r²SCAN run on substitutional Cl at the Ir site of the Σ5 (310)[001] symmetric tilt grain boundary in CsCl-type IrAl, substituting for Ir 1.2 Å from the boundary plane, one solute atom per 0.85 nm² (remark: not checked against measurements; the solute relaxes over 1 Å off that site) finished: impurity segregation energy with respect to a substitutional lattice site in bulk IrAl (negative if bound) = -1.98 eV
RPBE run on Cl in place of Ir at the IrAl(110) / TaN(0001) (WC-type, Ta-terminated) coincidence interface, one solute atom per 1.14 nm², matched at 9:16 surface cells, rotated by 5.9°, TaN strained by -0.4% and -4.2% (remark: not checked against measurements; an idealized interface, with no sites tried inside the TaN) finished: E_seg,min (from a substitutional site in bulk IrAl, negative if bound) = -1.42 eV